First-principles data

DFT-PBEsol gives the band of the symmetric Hf-C stretch of CH bonded to two C and Hf (mixed with the skeletal bend at N bonded to two C and Hf; skeletal bend at HfH bonded to five C, N and O; 2 modes per cell) at the reacting site after the step O-Hf(C5H5)(NMe2)2* → O-HfH(C5H5)(NMe2)* + MeN=CH2 (earlier: HfCp(NMe2)3 binds at O-H and loses NMe2 as HNMe2) on α-cristobalite SiO2(101) surface with 4.9 single silanol groups per nm² (1.6 nm² surface cell) (remark: not checked against measurements; the product may have lower forms; less sure, as it couples to atoms that were held; rough, from few k-points) an infrared intensity (per cell, summed over both in-plane directions) of 26 km/mol.
r²SCAN+rVV10 predicts that the band of the bend of SiH bonded to three Si (the lower in wavenumber of 2 such; one mode per cell) at the reacting site before the step SiH3CH3(g) → SiH2CH3* + H* (at two bonded surface atoms (bare Si and bare Si)) on (110)-oriented silicon with hydrogen surface termination outside the reaction site (1.3 nm² surface cell) (remark: not checked against measurements; this method's intensities are noisy on Si and Ge, and weak ones by twofold or more) has an infrared intensity (per cell, field normal to the surface) of 0.2 km/mol.